Simulation summary

Task: estimate the r²SCAN+U result for CsFe2P5O16 (Pc).
Answer: effective mass of holes at 5° to the c-axis 24 mₑ and hole effective mass along the b axis 24 mₑ